DFT results

Calculations on a defect pair of a vacancy on the O sublattice and a Ba substitutional on Hf in m-HfO₂ (global-minimum configuration found for each charge state) with DD-r2SCAN (remark: not checked against measurements) yield a relaxation volume (charge -1, Fermi level at the valence band top) of 10.8 Å³ and a relaxation volume (charge -1, Fermi level at the conduction band bottom) of 9.5 Å³. Calculations on a defect pair of a vacancy on the O sublattice and a C substitutional on O in theta-Al₂O₃ (in the lowest-lying minimum on its diffusion path) with r²SCAN (remark: depends on the cell's size; not checked against measurements) yield a relaxation volume (charge 0) of 3.0 Å³.